Calculated properties

We ran HSE06-D3(BJ)//r²SCAN+rVV10 on the reaction O-H* + HfCp(OMe)3 → O-Hf(OMe)3* + CpH (HfCp(OMe)3 = (cyclopentadienyl)trimethoxohafnium) on wurtzite CoO(0001) with 5.7 bridging OH per nm² (a model of native cobalt oxide) (1.40 nm² cell) (remark: not checked against measurements; other bonds change too) and found that its reaction energy (from the separated reactants to the adsorbed products) is -2.10 eV, its reaction energy (from the separated reactants to the separated products) is -1.58 eV and its desorption energy of the gaseous product is 0.52 eV.
When the reaction Si-C + CH3OH → Si-OCH3 + H-C of one molecule with one Si-C bond in hydrogenated amorphous silicon carbonitride (SiCN:H) with 39% H (modelled as Si36N22C28H54) (at one 1.96 Å bond picked for a low transition state, with the attacked Si bonded to 1 N and 3 C, and the leaving C to 1 H and 3 Si at angles of 102°, 111° and 121° to the bond) is calculated with r²SCAN on r²SCAN+rVV10 geometries (remark: the same calculation in r2SCAN+rVV10 missed its lab check on reaction energies; the glass is a bond-switching model), the reaction energy (from the free gas and the empty glass, negative if favourable) is -1.06 eV.
When the reaction Ge2H5* → GeH2* + GeH3* (decomposition of an adsorbed fragment; the group's GeH3 moves to a surface Si atom that is two bonds from its site, and its Ge atom bonds to a surface Si atom that is bonded to its site) at the two atoms of one dimer (Si-Ge2H5 and Si-H) on otherwise clean Si0.5Ge0.5(001)-(2×1) coherently strained to Si (−2.0% strain) (2.36 nm² cell) is calculated with HSE06-D3(BJ)//r²SCAN+rVV10 (remark: not checked against measurements; one random arrangement of the alloy), the reaction energy (to the product, at the best site found) is -0.56 eV.
When the fragmentation Ta(NH)Cl5(a) → TaCl5(a) + NH(a) on (10-11)-oriented ε-TaN with nitrogen termination is calculated with RPBE//rev-vdW-DF2 (remark: this method puts whole depositions too far uphill), the reaction energy (each species adsorbed separately) is -1.18 eV.
We ran rev-vdW-DF2 on the elementary step AlO* → Al* + O* on the Al-terminated (100) surface of RuAl (remark: this method puts whole depositions too far uphill) and found that its reaction energy (each species adsorbed separately) is 0.86 eV.
When COOH(ads) → CO2(ads) + H(ads) on the Ru(10-15) surface is calculated with rev-vdW-DF2 (remark: not checked against measurements), the reaction energy (each species adsorbed separately) is -0.62 eV.
When CH3C(C)CH* → CH3CC* + CH* on Si-terminated Mo3Si(110) is calculated with RPBE//rev-vdW-DF2 (remark: not checked against measurements), the reaction energy (each species adsorbed separately) is 1.07 eV.
When the reaction SiH2F2(a) → SiH2F(a) + F(a) on PtSi(011), Si termination, b < a < c axis convention is calculated with rev-vdW-DF2 (remark: not checked against measurements), the reaction energy (each species adsorbed separately) is -1.06 eV.